Calculated properties

Crystal; Space group; Case; Functional; Result
sudburyite (PdSb); P63/mmc; -; G₀W₀@r2SCAN; "G0W0 electron lifetime at 2 eV 7.8 fs; G0W0 electron inelastic mean free path at 2 eV 7.2 nm; G0W0 electron inelastic mean free path at 5 eV 2.7 nm; inelastic lifetime τ of 2 eV holes in the G0W0 approximation 10.6 fs; inelastic scattering length of holes at 2 eV in the G0W0 approximation 5.7 nm"
thiospinel CuIr2S4; -; -; G₀W₀@r2SCAN; "G0W0 electron lifetime at 2 eV 9.9 fs; G0W0 electron inelastic mean free path at 2 eV 4.0 nm; G0W0 electron inelastic mean free path at 5 eV 2.57 nm; inelastic lifetime τ of 2 eV holes in the G0W0 approximation 1.8 fs; inelastic scattering length of holes at 2 eV in the G0W0 approximation 0.2 nm"
YCu4Zn2; I4/mmm; -; G₀W₀@r2SCAN; "G0W0 electron lifetime at 2 eV 7.6 fs; G0W0 electron inelastic mean free path at 2 eV 3.6 nm; G0W0 electron inelastic mean free path at 5 eV 1.3 nm; inelastic lifetime τ of 2 eV holes in the G0W0 approximation 12.2 fs; inelastic scattering length of holes at 2 eV in the G0W0 approximation 2.6 nm"
ZrMo2N; P4/nmm, no. 129; start: r²SCAN; G₀W₀@r2SCAN; "G0W0 electron lifetime at 2 eV 15.3 fs; G0W0 electron inelastic mean free path at 2 eV 5.3 nm; inelastic lifetime τ of 2 eV holes in the G0W0 approximation 6.1 fs; inelastic scattering length of holes at 2 eV in the G0W0 approximation 1.96 nm; G0W0 electron inelastic mean free path at 5 eV 1.0 nm"
ZrMoGe; Pnma, no. 62; -; G₀W₀@r2SCAN; "G0W0 electron lifetime at 2 eV 7.9 fs; G0W0 electron inelastic mean free path at 2 eV 1.9 nm; G0W0 electron inelastic mean free path at 5 eV 0.6 nm; inelastic lifetime τ of 2 eV holes in the G0W0 approximation 10.4 fs; inelastic scattering length of holes at 2 eV in the G0W0 approximation 1.9 nm"
BaPd2Cd; Pmmn, no. 59; start: r²SCAN; G₀W₀@r2SCAN; "G0W0 electron lifetime at 2 eV 5.6 fs; G0W0 electron inelastic mean free path at 2 eV 2.6 nm; inelastic lifetime τ of 2 eV holes in the G0W0 approximation 7.8 fs; inelastic scattering length of holes at 2 eV in the G0W0 approximation 1.0 nm; G0W0 electron inelastic mean free path at 5 eV 0.7 nm"
A15 V3Ge; Pm-3n, no. 223; -; G₀W₀@r2SCAN; "G0W0 electron lifetime at 2 eV 6.0 fs; G0W0 electron inelastic mean free path at 2 eV 1.6 nm; G0W0 electron inelastic mean free path at 5 eV 0.45 nm; inelastic lifetime τ of 2 eV holes in the G0W0 approximation 3.2 fs; inelastic scattering length of holes at 2 eV in the G0W0 approximation 0.7 nm"
ZrNbBe2; Amm2; start: r²SCAN; G₀W₀@r2SCAN; "G0W0 electron lifetime at 2 eV 4.1 fs; G0W0 electron inelastic mean free path at 2 eV 1.8 nm; inelastic lifetime τ of 2 eV holes in the G0W0 approximation 1.6 fs; inelastic scattering length of holes at 2 eV in the G0W0 approximation 0.6 nm; G0W0 electron inelastic mean free path at 5 eV 0.5 nm"
Tl4Pb4Sn; I4/mmm; -; G₀W₀@r2SCAN; "G0W0 electron lifetime at 2 eV 10.0 fs; G0W0 electron inelastic mean free path at 2 eV 10.1 nm; G0W0 electron inelastic mean free path at 5 eV 1.76 nm; inelastic lifetime τ of 2 eV holes in the G0W0 approximation 9.0 fs; inelastic scattering length of holes at 2 eV in the G0W0 approximation 6.0 nm"
Ni4Al3Ge; R3, no. 146; -; G₀W₀@r2SCAN; "G0W0 electron lifetime at 2 eV 8.8 fs; G0W0 electron inelastic mean free path at 2 eV 4.9 nm; G0W0 electron inelastic mean free path at 5 eV 2.4 nm; inelastic lifetime τ of 2 eV holes in the G0W0 approximation 10.4 fs; inelastic scattering length of holes at 2 eV in the G0W0 approximation 0.9 nm"
Pd4Cu3; C2/m, no. 12; start: r²SCAN; G₀W₀@r2SCAN; "G0W0 electron lifetime at 2 eV 9.2 fs; G0W0 electron inelastic mean free path at 2 eV 11.0 nm; inelastic lifetime τ of 2 eV holes in the G0W0 approximation 2.1 fs; inelastic scattering length of holes at 2 eV in the G0W0 approximation 0.4 nm; G0W0 electron inelastic mean free path at 5 eV 2.9 nm"
CaNiGe2; Cmcm, no. 63; -; G₀W₀@r2SCAN; "G0W0 electron lifetime at 2 eV 7.4 fs; G0W0 electron inelastic mean free path at 2 eV 5.0 nm; G0W0 electron inelastic mean free path at 5 eV 1.1 nm; inelastic lifetime τ of 2 eV holes in the G0W0 approximation 5.2 fs; inelastic scattering length of holes at 2 eV in the G0W0 approximation 0.7 nm"